First-principles data

crystal  space group  system  theory  result
Ga2InP2As  Imm2  -2.4% uniaxial strain along [100], other dimensions held  PBEsol  energy relative to the unstrained cell 5.665 meV/atom; uniaxial stress, positive in tension -3.428 GPa
Cs2SbCl6  I41/amd  -3% biaxial strain in the (100) plane  PBEsol  energy relative to the unstrained cell 4.389 meV/atom; mean in-plane stress, positive in tension -0.768 GPa
ordered AlP0.75As0.25  Amm2  +2% biaxial strain in the (001) plane  PET-MAD-S 1.6 (machine-learned potential)  energy relative to the unstrained cell 6.002 meV/atom; mean in-plane stress, positive in tension 2.237 GPa
Cu3Al2  C2/m  +1.5% biaxial strain in the (001) plane  PET-OMat-S (machine-learned potential)  energy relative to the unstrained cell 1.399 meV/atom; mean in-plane stress, positive in tension 1.114 GPa
HfTi3O8  Cmmm  +1.5% uniaxial strain along [010]  GFN1-xTB (tight binding)  energy relative to the unstrained cell 1.602 meV/atom; uniaxial stress, positive in tension 3.466 GPa
CsSnIBr2  P4/mmm  +1% uniaxial strain along [110]  PBE  energy relative to the unstrained cell 0.259 meV/atom; uniaxial stress, positive in tension 0.197 GPa
rock-salt tin telluride  -  +2.4% uniaxial strain along [110]  PBEsol  energy relative to the unstrained cell 2.832 meV/atom; uniaxial stress, positive in tension 1.156 GPa
NaCl-type lanthanum nitride  -  +1.2% uniaxial strain along [001]  PBEsol  energy relative to the unstrained cell 1.120 meV/atom; uniaxial stress, positive in tension 1.941 GPa